Simulation summary

## rhombohedral NaAsF₆ [R3̄]
r2SCAN meta-GGA results
net magnetization: 0.0 μ_B/atom

## YBO₃ [Cmcm]
r2SCAN meta-GGA results
calculated bandgap energy: 4.8 eV

## CaNaSbO₄ [Pmc2₁]
r2SCAN meta-GGA results
ΔHf: -2.2 eV atom⁻¹

## Sn₇Pb₂Cs₄ [Imm2]
mBJ results
calculated Eg^dir − Eg (mBJ): 0.17 eV

## Ni₅LiSi₂ [P4/mmm]
DFT-LDA results
cell volume per atom: 10 Å³ per atom

## LaAgPb [P63mc]
r2SCAN meta-GGA results
calculated bandgap energy: 0.0 eV

## BiTlF₄ [I4₁/amd]
optB86b-vdW results
ΔHf: -2.3 eV atom⁻¹

## FeMnSe₂ [Pna2₁]
r²SCAN+rVV10 results
ΔHf: -0.6 eV atom⁻¹

## vanadomalayaite (VCaSiO₅)
r²SCAN+U results
cell volume per atom: 11 Å³ per atom

## InCdLiF₆ [R3]
r2SCAN meta-GGA results
ΔHf: -2.7 eV atom⁻¹

## Cs2Ag2BrCl5 [I4mm]
HSEsol results
calculated bandgap energy: 0.2 eV

## Ag3Mg8Al3S14 [P21], compare: mixture
DFT-LDA results
LDA equilibrium volume: 21.32 Å³ per atom
E_form calculated within the LDA: -1.163 eV atom⁻¹